Calculated properties

formula; system; method; zero-point energy [eV]
gaseous GeCl2(C2H4)⁻; doublet, anion of: dichloro(ethylene)germanium; ωB97X-D3(BJ); 1.441